Task: estimate the DFT (r2SCAN) result for the complex formed by a B dopant on a Ga site and an O dopant on an As site (BGa–OAs) in zinc blende GaAs (No. 216) (charge -1, Cs symmetry, local vibrational mode: the 4th highest of 4).
Answer: fractional contribution of the defect's boron atom to the kinetic energy of the mode 0.55, fractional contribution of the defect's oxygen atom to the kinetic energy of the mode 0.29, mode kinetic energy fraction on As at 2.13 Å from the defect B atom (higher value of 2 such neighbors) 0.04, mode kinetic energy fraction on As at 2.13 Å from the defect B atom (lower value of 2 such neighbors) 0.04, kinetic energy distribution (KED) fraction for one gallium atom 1.98 Å from the defect's oxygen 0.04 and tilt of the defect B atom's oscillation direction away from ⟨111⟩ 10 °

Task: estimate the harmonic transition-state theory on optB88-vdW//rev-vdW-DF2 result for the reaction Ir(CH2CHCHCH2)(Cp)* → Ir(Cp)* + CH2CHCHCH2* on Ir(100) (remark: the same calculation in rev-vdW-DF2 missed its lab check on barriers; the path may rise further; only an estimate, as no saddle converged).
Answer: log10(k_1/s⁻¹), forward step, T = 200 °C -3.3, log10(k_1/s⁻¹), forward step, T = 300 °C -0.4, log10(k_1/s⁻¹), forward step, T = 400 °C 1.6, common logarithm of the rate constant of the back reaction in s⁻¹ per site, at 300 °C and unit coverages -37.7 and reactive sticking coefficient at 300 °C (log10) -5.1

Task: estimate the HSE06 ΔSCF on r2SCAN+rVV10 geometries result for a Si atom (in F3Si; bonded to 3 F, and to O of the surface) of reacted SiF4 (split into F3Si (on Hf and O) and F (on Hf)) on fluorinated monoclinic HfO2(001), with 7.6 bridging F per nm² (coverage 0.95 per nm²) (remark: its lab check passed, but had no case like this; one of several forms of this termination; the surface is metastable, as it has a lower form; other products may be lower).
Answer: Si 2p3/2 BE (vs. E_vac of the adsorbate-free surface, one-point calibration to experiment) 110.45 eV

Q: What does HISS + one-dimensional multiphonon theory with HSE06 coupling give for the complex formed by Bi on a lattice site and Te on a lattice site (BiSi–TeSi) in c-Si (μ_tot(q = +1) = 0 μB, μ_tot(q = 0) = 1 μB) (remark: it has rearranged away from the named sites; depends on the cell's size; from an extrapolated curve; near or past the s-wave limit, so it only shows fast capture; such values missed their lab check badly, and real capture can be far faster)?
A: The electron capture cross section by direct multiphonon emission at 300 K for the defect in charge state +1 is 2.7e-13 cm².

Q: What does B3LYP-D4/C-PCM give for the second intermediate in Ta–O bond cleavage of TaO(OH)2-OTaO(OH)2 (Ta2O5 cluster model) by H3PO4 in water (4 further explicit waters, etchant at 1 mol/L, a path on which the metal first binds the new group; at this point: with the bond whole and a new group other than water on the metal)?
A: The tantalum–oxygen separation along the bond to the leaving group is 1.965 Å.

Q: What does a mean-field microkinetic model on RPBE//rev-vdW-DF2 (worse than guessing on published processes) give for thermal ALD of TiN on N/Ti-terminated TiN(100) from TiCpCl3, then NH3, then H2 (doses: 10 Pa for 2 s then 100 Pa for 10 s then 100 Pa for 10 s, with 5 s purges) (remark: this model missed its lab check; the model lacks some of a nitride's states, so a lack of growth may be false; the model has no sink for the precursor's carbon, so any that stays limits growth; no growth of TiN; that may be false, as this functional puts deposition too far uphill)?
A: The net N growth per cycle at 400 °C is 0.00 atoms/nm² and the net Ti growth per cycle at 400 °C is 0.00 atoms/nm².

Task: estimate the LC-ωPBE-D3(BJ)/SMD//B3LYP-D4 result for the aqueous reaction C2H8O2Si2 (SMILES C[Si]1(C)O[SiH2]O1) + H3PO4 → Si(CH3)2(OSiH2OH)(OP(O)(OH)2) (un-ionized molecules at 1 M in pure water, without explicit solvation) (remark: checked against only a few measurements).
Answer: free energy of reaction ΔG_r (T = 25 °C) -89.0 kJ mol⁻¹

Task: estimate the r2SCAN+rVV10 result for W(CO)6/α-cristobalite SiO2(101) with 4.9 F nm⁻² (intact molecule, surface coverage 0.61 nm^-2).
Answer: slab deformation energy 0.01 eV, ΔE_def of the adsorbate 0.01 eV, ΔE_int of the deformed adsorbate and slab -0.55 eV and non-local van der Waals contribution to the adsorption energy -0.35 eV

Task: estimate the r2SCAN+rVV10 result for a Ca dopant on an Al site (CaAl) in ordered AlSb0.5As0.5 (No. 115) (alloy with an ordered atomic arrangement).
Answer: Q_Bader(Ca), q = -1 1.39 e

Q: What does PBEsol on HSE06 geometries give for a Ga vacancy (VGa) in β-Ga2O3 (charge +1, spin 1, on the Ga site with 4 O at a mean 1.84 Å, about C1 symmetry, nucleus: Ga with 6 O at 1.91 to 2.17 Å, 8.55 Å from the atom with the most spin) (remark: a lower, rearranged state exists; the state is in doubt; the isotropic part lacks core polarization)?
A: The ⁶⁹Ga isotropic hyperfine coupling is -10.3 MHz and the Ga-69 dipolar hyperfine constant A_dip (A∥ = A_iso + 2A_dip) is 0.77 MHz.

Q: What does r2SCAN+rVV10 give for the band of the skeletal bend at C bonded to three C and Ru (the lower in wavenumber of 2 such; one mode per cell) at the reacting site after the step Ru(dmbd)(CO)3 → Ru(dmbd)(CO)2* + CO (dmbd = 2,3-dimethylbutadiene) on hydroxylated α-Al2O3(0001), with 15.3 bridging OH per nm² (1.4 nm² cell) (remark: not checked against measurements; the product may have lower forms)?
A: The IR intensity per cell with the field normal to the surface is 2.0 km/mol.

Q: What does DFT-PBEsol give for Ar at the Cu/β-Si3N4 coincidence phase boundary, (111) plane of Cu against (0001) plane of β-Si3N4 (1 solute per 0.50 nm², 9:1 surface unit cell match, twist angle 0°, Si3N4 strain -0.3% and -0.3%) (remark: not checked against measurements; an idealized interface, with no sites tried inside the Si3N4)?
A: The min E_seg vs. substitutional solute in bulk Cu (E_seg < 0: segregation favored) is -2.15 eV.

Q: What does RPBE give for Ti diffusion along the coincidence interface of Cu(111) with bcc Ta(110) (matched at 14:10 surface cells, rotated by 10.2°, Ta strained by 3.1% and -2.7%) (remark: the same calculation in r2SCAN missed its lab check; an idealized interface)?
A: The energy change on segregation from the lowest-energy site in bulk Cu (negative if energetically favourable) is -0.32 eV.

Task: estimate the DFT (r2SCAN) result for the complex formed by a Si antisite on the C site and a C vacancy (SiC–VC) in 4H-SiC (hk configuration on C sites, total magnetic moment 0 μ_B for q = 0 and 1 μ_B for q = -1) (remark: such energies were too low in their lab check).
Answer: vertical defect-to-conduction-band transition energy, initial charge -1 0.84 eV and vertical emission energy for radiative hole capture at charge state -1 1.77 eV

Q: What does rev-vdW-DF2 give for the reaction RuOF4* → RuF4* + O* on Ru(0001) precovered with 15.7 Zn per nm² (1.02 nm² cell) (remark: this method missed its lab check on clean surfaces' barriers; the barrier may be far too high, as the path may not begin at the reactant's lowest pose; it binds differently on the clean surface)?
A: The coverage-induced shift of the transition-state energy from its clean-surface value, both relative to the gas phase is 2.19 eV.

Q: What does DFT (r2SCAN) give for a B dopant on a Ge site (BGe) in alpha-quartz GeO2 (μ_tot(q = 0) = 1 μB, μ_tot(q = -1) = 0 μB) (remark: one vibration describes it poorly; such barriers missed their lab check, and real ones can be far lower)?
A: The electron capture barrier E_b (classical, CCD, initial charge state q = 0) is 0.36 eV.